Calculated properties

Formula & Space group & System & Theory & Remark & Result & measured \\
\hline
Zr2Br3Cl5 & P1 & -1% biaxial strain in the (001) plane & PBE+D3(BJ) & - & calculated smallest direct gap 3.084 eV & - \\
Li5Mn3P4O16 & #6 & - & r2SCAN & - & largest spin moment on one atom 4.500 μB & - \\
delta′-NbN & #194 & - & TPSS & - & density of states within about 0.2 eV of the Fermi level 0.193 states/eV per atom; mean Fermi velocity 4.701 10⁵ m/s & - \\
Ti2STe2Se & - & 2D form, -0.5% biaxial strain in its plane & revPBE & - & work function 4.86 eV & - \\
PbTi2SnO6 & #123 & - & PBE+U & - & calculated band gap 1.56 eV & - \\
Mn2AsCl & P4mm & - & HSEsol & - & magnetic moment 0.00 μB/atom & - \\
Hf3V2N5 & #71 & on the lattice of Hf3Zr2N5 & LDA & doubtful & magnetic moment 0.10 μB/atom & - \\
wurtzite ZnS & - & -1.2% biaxial strain in the (11-20) plane & Stillinger-Weber (force field) & - & energy relative to the unstrained cell 1.815 meV/atom; mean in-plane stress, positive in tension -1.303 GPa & - \\
AuCuSn2 & #164 & - & PBEsol & - & volume 20.4 Å³/atom & - \\
ScB5N6 & #189 & - & PET-OMat-S+D3(BJ) (machine-learned potential) & - & formation energy -1.05 eV/atom & - \\
hexagonal YPdAl & #189 & -2% biaxial strain in the (11-20) plane & PET-OMAD-S (machine-learned potential) & - & energy relative to the unstrained cell 6.156 meV/atom; mean in-plane stress, positive in tension -2.556 GPa & - \\
Ni3C & Pnma & +2.4% uniaxial strain along [001] & r2SCAN & - & lattice constant a 4.859 Å; lattice constant b 6.656 Å; lattice constant c 4.538 Å; density 8.512 g/cm³; mean distance to the nearest neighbour 1.929 Å; shortest distance from Ni to its first shell of neighbours 1.916 Å & unstrained Ni3C (R-3c): density = 7.957 g/cm³ (298 K) \\
face-centered cubic Al & - & - & PBE & - & density of states within about 0.2 eV of the Fermi level 0.384 states/eV per atom; mean Fermi velocity 14.88 10⁵ m/s & - \\
Ru2PtNiGe4 & #6 & -1% uniaxial strain along [100] & PBEsol & - & density of states within about 0.4 eV of the Fermi level 0.439 states/eV per atom; energy relative to the unstrained cell 0.666 meV/atom; uniaxial stress, positive in tension -1.631 GPa & - \\
cubic BaZrO3 & #221 & +1.6% uniaxial strain along [111], other dimensions held & GW (G0W0@PBE) & - & calculated smallest direct gap 4.779 eV & unstrained BaZrO3 (cubic perovskite, Pm-3m): smallest direct gap = 5.3 eV (Γ-Γ) \\
MgAl2HfO6 & #44 & - & PBE & - & calculated band gap 3.98 eV & - \\
ZnO & F-43m & -3% biaxial strain in the (110) plane & PBEsol & - & density 5.875 g/cm³; mean distance to the nearest neighbour 1.958 Å; shortest distance from O to its first shell of neighbours 1.958 Å; longest distance from O to its first shell of neighbours 1.958 Å; strain normal to the (110) plane 3.225 % & unstrained ZnO (zincite, P63mc): density = 5.7 g/cm³ \\
MoSSe & P63mc & +1.5% biaxial strain in the (0001) plane & PET-MAD-S 1.6+D3(BJ) (machine-learned potential) & - & energy relative to the unstrained cell 5.767 meV/atom; mean in-plane stress, positive in tension 3.101 GPa & - \\
Cu3Au-type NaPb3 & - & - & PBE & doubtful & mean Fermi velocity 5.768 10⁵ m/s & - \\
GaBN2 & #156 & - & GW (G0W0@PBE) & - & calculated band gap 4.78 eV & - \\
2H-SiC & P63mc & +0.75% biaxial strain in the (10-10) plane & PBEsol & - & lowest optical phonon at the zone centre (negative if imaginary) 253.1 cm⁻¹; mean electronic relative permittivity 7.197; long-wavelength refractive index (mean over directions) 2.683 & unstrained SiC (2H, P63mc): electronic permittivity = 6.51 (in the basal plane), refractive index = 2.6686 (at 500 nm) \\
Ta3Nb2VN6 & P3 & +1.2% biaxial strain in the (0001) plane & PBE & - & density of states within about 0.4 eV of the Fermi level 0.162 states/eV per atom; energy relative to the unstrained cell 6.300 meV/atom; mean in-plane stress, positive in tension 7.407 GPa & - \\
PtPdSe4 & P21/c & +3% biaxial strain in the (001) plane, other dimensions held & rev-vdW-DF2 & - & mean in-plane stress, positive in tension 5.109 GPa & - \\
TaNbCN & Cm & - & LAK & - & volume 11.3 Å³/atom & - \\